Simulation summary

[GGA-PBE] AuGaGeSe3Te (P1): energy of mixing from AuGaGeSe4 and AuGaGeTe4 in the I-4 structure = 3.640 meV/atom, hole mass (harmonic mean over directions) = 0.128 m_e